Simulation summary

crystal & theory & minimum adsorbate–surface C–Rh distance [Å] & r_max(C–C), adsorbate-internal bonds [Å] & longest C–H bond in the adsorbed species [Å] & C–O bond length in the adsorbate [Å] & O–H bond length in the adsorbate [Å] \\
\hline
CH2C(C)OH_ads on rhodium (211) & rev-vdW-DF2 & 1.99 & 1.45 & 1.10 & 1.35 & 0.99 \\